Simulation summary

With PET-OMAD-S (machine-learned potential), we obtain for Sn2Zn2Se3Te [#123] a C44 of 17.60 GPa, an isotropic Poisson ratio (VRH) of 0.311, a vL (polycrystal) of 3.813 km/s, an aggregate shear-wave velocity VS of 1.996 km/s and a Debye characteristic temperature from elastic data of 232.2 K.